DFT results

| compound | space group | functional | result | expt. |
|---|---|---|---|---|
| As18 In1 Si54 | P-3m1 | r2SCAN meta-GGA | density ρ 2.97 g/cm^3; energy relative to competing phases 45 meV per atom; E_coh 4.22 eV atom⁻¹; density of states at the Fermi energy 0.14 per eV per atom | - |
| Bi2 O5 Sr2 | Pnma | r2SCAN+rVV10 | density ρ 6.70 g/cm^3; energy relative to competing phases -19 meV per atom; E_coh 4.76 eV atom⁻¹ | Bi2 O5 Sr2 (phase not stated): density 6.628 g/cm³ (from XRD lattice parameters) |
| Mo12 O48 Pd1 Zr5 | P-3 | r2SCAN+rVV10 | density ρ 4.18 g/cm^3; energy relative to competing phases 48 meV per atom; E_coh 6.05 eV atom⁻¹ | - |
| O40 Pb1 Sn4 Tc1 Ti14 | P-1 | r2SCAN meta-GGA | density ρ 5.26 g/cm^3; energy relative to competing phases 57 meV per atom; E_coh 6.15 eV atom⁻¹ | - |
| O1 Si1 Th1 | Cmcm | r2SCAN meta-GGA | density ρ 8.46 g/cm^3; E_coh 6.88 eV atom⁻¹; density of states at the Fermi energy 0.149 per eV per atom | - |
| tantalum | I-43m | r2SCAN meta-GGA | density ρ 16.25 g/cm^3; E_coh 7.87 eV atom⁻¹; density of states at the Fermi energy 0.492 per eV per atom | Ta (Im-3m): density 16600 kg/m³ (at STP); Ta (bcc, Im-3m): cohesive energy 8.1 eV per atom |
| CsInO2 | Pna21 | r2SCAN meta-GGA | density ρ 5.42 g/cm^3; energy relative to competing phases 9 meV per atom; E_coh 3.86 eV atom⁻¹ | - |
| O4 Ti1 Tl4 | I41/a | r2SCAN+rVV10 | density ρ 7.53 g/cm^3; E_coh 4.41 eV atom⁻¹ | - |
| TaRhTe2 | Pmna | rev-vdW-DF2 | density ρ 9.43 g/cm^3; energy relative to competing phases 86 meV per atom; density of states at the Fermi energy 0.63 per eV per atom | - |
| Mg15 O48 Ru1 Ti16 | P1 | r2SCAN meta-GGA | density ρ 4.07 g/cm^3; energy relative to competing phases 39 meV per atom; E_coh 6.19 eV atom⁻¹ | - |
| titanium nitride fluoride | Pmmn | vdW-DF-cx | density ρ 3.78 g/cm^3; energy relative to competing phases 84 meV per atom | - |
| Cd1 I2 Se3 | P-1 | r2SCAN meta-GGA | density ρ 4.59 g/cm^3; energy relative to competing phases 51 meV per atom | - |
| Sb7 Te1 | R3m | r2SCAN+D4 | density ρ 6.65 g/cm^3; energy relative to competing phases 52 meV per atom; density of states at the Fermi energy 0.38 per eV per atom | - |
| Mn4AlSb4 | I4/m | r2SCAN meta-GGA | density ρ 6.24 g/cm^3; energy relative to competing phases 112 meV per atom; E_coh 3.10 eV atom⁻¹; density of states at the Fermi energy 0.27 per eV per atom | - |
| TiO2 | C2/m | r2SCAN meta-GGA | density ρ 3.46 g/cm^3; energy relative to competing phases 45 meV per atom; E_coh 6.74 eV atom⁻¹ | TiO2 (rutile, P42/mnm): density 4245 kg/m³ (calculated from lattice parameters), cohesive energy 6.6 eV per atom |
| ScNb3C4 | Cmmm | r2SCAN meta-GGA | density ρ 6.74 g/cm^3; energy relative to competing phases -5 meV per atom; E_coh 7.45 eV atom⁻¹; density of states at the Fermi energy 0.29 per eV per atom | - |
| C2 Ta1 U1 | R-3m | r2SCAN meta-GGA | density ρ 14.21 g/cm^3; energy relative to competing phases -78 meV per atom; E_coh 7.76 eV atom⁻¹; density of states at the Fermi energy 0.70 per eV per atom | - |
| Cs1 Pt2 Si2 | Fmmm | r2SCAN meta-GGA | density ρ 7.52 g/cm^3; energy relative to competing phases 66 meV per atom; E_coh 4.83 eV atom⁻¹; density of states at the Fermi energy 0.23 per eV per atom | - |
| Co2 Ge1 Si1 Ta2 | P-4m2 | r2SCAN meta-GGA | density ρ 10.82 g/cm^3; energy relative to competing phases 32 meV per atom; E_coh 6.20 eV atom⁻¹ | - |
| Ru4 Si3 | Pnma | r2SCAN meta-GGA | density ρ 9.13 g/cm^3; E_coh 6.15 eV atom⁻¹; density of states at the Fermi energy 0.388 per eV per atom | - |
| Ba3 Cs1 Hf1 O13 Pt1 Rb1 Ta2 | Cmcm | r2SCAN+rVV10 | density ρ 8.04 g/cm^3; energy relative to competing phases 1 meV per atom; E_coh 6.31 eV atom⁻¹ | - |
| Ga3 Ge2 Ni3 | R3m | r2SCAN meta-GGA | density ρ 7.78 g/cm^3; energy relative to competing phases 46 meV per atom; density of states at the Fermi energy 0.29 per eV per atom | - |
| Ac2 Co1 | Pnma | r2SCAN meta-GGA | density ρ 9.02 g/cm^3; energy relative to competing phases 182 meV per atom; E_coh 3.75 eV atom⁻¹; density of states at the Fermi energy 0.89 per eV per atom | - |
| Mg4 P6 Rh7 | Im-3m | r2SCAN meta-GGA | density ρ 6.89 g/cm^3; energy relative to competing phases -10 meV per atom; E_coh 4.68 eV atom⁻¹; density of states at the Fermi energy 0.26 per eV per atom | - |